hexagonal Sc4InC2Sb (space group P-6m2, #187) by DFT-r2SCAN => mean energy of the filled carbon 2p states measured from the Fermi level -2.19 eV, occupation n_5s per Sb atom 1.7, mean energy of the filled antimony 5s states measured from the Fermi level -9.64 eV, occupation n_5p per Sb atom 3.6, mean energy of the filled antimony 5p states measured from the Fermi level -3.17 eV